Calculated properties

Cd3Zn2S2Se3 (space group R3m), Te substituting for S (next to 3 Cd and 1 Zn), 12.5% Te; B1WC; calculated widest gap near the Fermi level: 1.537 eV; calculated gap between filled and empty levels: 1.537 eV
As5 Au1 Sr8 (space group I-4, No. 82); DSH; calculated widest gap near the Fermi level: 1.650 eV; calculated gap between filled and empty levels: 1.650 eV